the reaction Ta(NH3)I* → Ta(NH2)I* + H* on N-terminated ε-TaN(10-11); RPBE//rev-vdW-DF2 (remark: this method puts whole depositions too far uphill); ΔE_rxn (species adsorbed separately): -1.39 eV
interstitial H in amorphous In-Ga oxide (In:Ga = 3:1), mean over samples, Fermi level at the conduction band minimum, against ½H2; DFT-r2SCAN (remark: a learned potential made the glass; not checked against measurements); formation energy of the energetically most favourable site, charge +1: -1.48 eV; defect formation energy at the lowest-energy site (q = -1, only the hydride counted for q = -1): 1.22 eV
CoAl (space group Pm-3m), free-standing 1.31 nm diameter [110] nanowire, 48 atoms per repeat, as Al24Co24; DFT-PBEsol; broken-bond fraction of the ideal bulk-truncated structure (bulk bonds ≤ 2.93 Å): 20 %; proportion of under-coordinated atoms in the unrelaxed, as-cut geometry: 58 %
Br + Ba system (two neutral atoms in free space), lowest electronic state found, classical scattering, repulsive part of the potential, Br projectile on a stationary Ba target, lab-frame energy; scalar-relativistic r2SCAN (remark: not checked against measurements); nuclear stopping cross section at 158 eV: 419 eV Å²; nuclear stopping cross section at 475 eV: 759 eV Å²; nuclear stopping cross section at 1582 eV: 1350 eV Å²; nuclear stopping cross section at 4746 eV: 2120 eV Å²
NO adsorbed on Mo(321), in-plane cell area 1.11 nm²; rev-vdW-DF2; work function for an areal density of 5.4 adsorbates per nm²: 5.52 eV; mean atoms-in-molecules (Bader) net charge per adsorbate at 5.4 per square nanometre: -1.31 e; work function for an areal density of 9.0 adsorbates per nm²: 6.32 eV; mean atoms-in-molecules (Bader) net charge per adsorbate at 9.0 per square nanometre: -1.19 e; work function for an areal density of 10.8 adsorbates per nm²: 6.62 eV; mean atoms-in-molecules (Bader) net charge per adsorbate at 10.8 per square nanometre: -1.13 e
Rb2Zn5Sb4 (space group Cmcm), r2SCAN structure, axes b < a < c; r2SCAN + SOC (remark: without dispersion, so weakly bound layers or chains may lie too far apart; its Fermi surface is small, so slight doping could change this greatly; it has a gap, or nearly one, in some functional, so may be no metal); mean Fermi velocity vF: 4.95 ×10⁵ m/s
hexagonal sodium thallide (NaTl) (space group P6₃/mmc, #194), r2SCAN-relaxed structure; LAK; mean Fermi velocity vF: 5.63 ×10⁵ m/s
reaction Cu(dmap)2* → Cu(CH3N(CH3)CH2CH(CH2)O)(dmap)* + H* on Al-terminated θ-CuAl2(001) precovered with 21.9 Cu per nm², 1.83 nm² cell, dmap: 1-dimethylamino-2-propoxide; r2SCAN+rVV10//rev-vdW-DF2 (remark: the same calculation in rev-vdW-DF2 missed its lab check on clean surfaces' barriers; the layer has a lower arrangement that the search missed; the barrier may be far too high, as the path may not begin at the reactant's lowest pose; the surface itself rearranges; the layer rearranges into a lower form than its reference; the layer is metastable); ETS relative to the gas-phase reactant: -2.82 eV
Al(N(CH3)2) adsorbed on Al/Ni-terminated NiAl(110) precovered with 7.5 Cl per nm², in-plane cell area 0.94 nm²; r2SCAN+rVV10//rev-vdW-DF2 (remark: the same calculation in rev-vdW-DF2 missed its lab check on clean surfaces); formation energy (reference phases: Al(s), CH₄(g), NH₃(g), H₂(g)): 0.33 eV; ΔE_ads relative to the clean surface (positive = weaker adsorption): -0.41 eV
amorphous HfO₂/amorphous Al₂O₃ heterostructure, O atom (bonded to 1 Al at 1.75 Å and 2 Hf at 2.08 to 2.13 Å; 2.1 Å from the defect's centre; 0.6 Å into the amorphous Al2O3 from the interface) at an O vacancy (charge +2; 1.9 Å into the amorphous Al2O3 from the interface) in a stack; r2SCAN ΔSCF on HSE06 geometries (remark: atoms' shifts narrowly missed their lab check; one small model of the interface; includes a wider rearrangement of the stack); O 1s binding energy shift with respect to the same atom without the defect: 0.31 eV
Ag + Ta system (two neutral atoms in free space), lowest electronic state found, unrestricted calculation; scalar-relativistic r2SCAN; difference between the numbers of majority- and minority-spin electrons at 0.9 Å: 4; difference between the numbers of majority- and minority-spin electrons at 1 Å: 4; difference between the numbers of majority- and minority-spin electrons at 1.1 Å: 4; difference between the numbers of majority- and minority-spin electrons at 1.2 Å: 4; difference between the numbers of majority- and minority-spin electrons at 1.3 Å: 4; difference between the numbers of majority- and minority-spin electrons at 1.4 Å: 4
the reaction TiNBr* → TiBr* + N* on N/Ti-terminated TiN(100); optB88-vdW//rev-vdW-DF2 (remark: this method puts whole depositions too far uphill); ΔE_rxn (species adsorbed separately): 3.05 eV